First-principles data

## EuGa2Se4 [Fddd, #70]
optB86b-vdW results
spin moment of europium: 6.81 μ_B